Calculated properties

DFT (PBE) run on tetragonal MgY3H4 (P4/mmm, no. 123) finished: volumetric mass density = 3.88 g/cm³, ΔE vs. competing phases = 18 meV per atom, cohesive energy = 3.43 eV per atom, Fermi-level density of states = 0.42 per eV per atom
DFT (r2SCAN) run on RhSb (Pnma) finished: volumetric mass density = 10.01 g/cm³, ΔE vs. competing phases = -69 meV per atom, cohesive energy = 4.52 eV per atom, Fermi-level density of states = 0.37 per eV per atom; vs lab value: density = 10.27 g/cm³ (X-ray)
r2SCAN+U run on Ni5O6 (P4/mmm) finished: volumetric mass density = 6.16 g/cm³, Fermi-level density of states = 0.402 per eV per atom
r2SCAN+rVV10 run on CuNi4O5 (C2/m) finished: volumetric mass density = 6.94 g/cm³, cohesive energy = 4.91 eV per atom
DFT (r2SCAN) run on Li3TaS4 (P-43m) finished: volumetric mass density = 2.45 g/cm³, ΔE vs. competing phases = 54 meV per atom, cohesive energy = 4.40 eV per atom
r2SCAN+U run on Rb4Co3O8 (P-4) finished: volumetric mass density = 4.10 g/cm³, ΔE vs. competing phases = 176 meV per atom, Fermi-level density of states = 0.32 per eV per atom
DFT (r2SCAN) run on tetragonal Zn4BaSiP2 (P4/mmm, no. 123) finished: volumetric mass density = 5.19 g/cm³, cohesive energy = 2.87 eV per atom, Fermi-level density of states = 0.124 per eV per atom
r2SCAN+rVV10 run on cubic Pb3SrS4 (Pm-3m, no. 221) finished: volumetric mass density = 6.57 g/cm³, ΔE vs. competing phases = -3 meV per atom, cohesive energy = 4.08 eV per atom
r2SCAN+rVV10 run on monoclinic BrF10Cl (Cm, no. 8) finished: volumetric mass density = 3.05 g/cm³, ΔE vs. competing phases = 6 meV per atom, cohesive energy = 1.85 eV per atom
DFT (PBE) run on Pb3GeO5 (P21) finished: volumetric mass density = 7.76 g/cm³, ΔE vs. competing phases = 5 meV per atom, cohesive energy = 4.45 eV per atom
DFT (r2SCAN) run on tetragonal CdLiCsTe2 (I-4m2, no. 119) finished: volumetric mass density = 4.88 g/cm³, ΔE vs. competing phases = -41 meV per atom
DFT (PBE) run on hexagonal AuMgBa (P-62m, no. 189) finished: volumetric mass density = 6.64 g/cm³, ΔE vs. competing phases = -20 meV per atom, cohesive energy = 2.70 eV per atom, Fermi-level density of states = 0.86 per eV per atom
DFT (r2SCAN) run on Ca7La (Im-3m) finished: volumetric mass density = 2.07 g/cm³, ΔE vs. competing phases = 53 meV per atom, cohesive energy = 2.26 eV per atom, Fermi-level density of states = 1.64 per eV per atom
DFT (r2SCAN) run on cubic SnNdLi2 (Fm-3m, no. 225) finished: volumetric mass density = 5.58 g/cm³, ΔE vs. competing phases = 50 meV per atom, Fermi-level density of states = 0.31 per eV per atom
DFT (PBE) run on HoPt2Si (Pnma) finished: volumetric mass density = 13.80 g/cm³, ΔE vs. competing phases = -44 meV per atom, Fermi-level density of states = 0.39 per eV per atom
DFT (r2SCAN) run on hexagonal Os5Ni3 (P-6m2, no. 187) finished: volumetric mass density = 18.17 g/cm³, ΔE vs. competing phases = 151 meV per atom, cohesive energy = 6.67 eV per atom, Fermi-level density of states = 0.73 per eV per atom
DFT (PBE) run on Li9Co2Al3 (P4/mmm) finished: volumetric mass density = 1.88 g/cm³, ΔE vs. competing phases = 23 meV per atom, cohesive energy = 2.67 eV per atom, Fermi-level density of states = 0.51 per eV per atom
r2SCAN+U run on cubic ReNiBa2O6 (Fm-3m, no. 225) finished: volumetric mass density = 7.81 g/cm³, ΔE vs. competing phases = 29 meV per atom, Fermi-level density of states = 0.49 per eV per atom
DFT (PBE) run on Hf2Au (I4/mmm) finished: volumetric mass density = 14.85 g/cm³, ΔE vs. competing phases = -75 meV per atom, cohesive energy = 5.73 eV per atom, Fermi-level density of states = 0.37 per eV per atom
DFT (PBE) run on tetragonal MgRbP (P4/nmm, no. 129) finished: volumetric mass density = 2.84 g/cm³, ΔE vs. competing phases = -125 meV per atom, cohesive energy = 2.55 eV per atom
r2SCAN+rVV10 run on BaSbSe2F (P-1) finished: volumetric mass density = 5.35 g/cm³, cohesive energy = 4.20 eV per atom
DFT (r2SCAN) run on hexagonal MoMn2N3 (P63/mmc, no. 194) finished: volumetric mass density = 7.04 g/cm³, Fermi-level density of states = 0.285 per eV per atom
DFT (r2SCAN) run on tetragonal Na2C2 (I41/acd, no. 142) finished: volumetric mass density = 1.64 g/cm³, cohesive energy = 4.23 eV per atom; vs lab value: density = 1.575 g/cm³ (288 K)
DFT (r2SCAN) run on Li2ZnGeS4 (I-4) finished: volumetric mass density = 2.91 g/cm³, ΔE vs. competing phases = -22 meV per atom, cohesive energy = 3.58 eV per atom; vs lab value: Li2ZnGeS4 (α, orthorhombic): density = 2.922 g/cm³ (calculated from X-ray cell)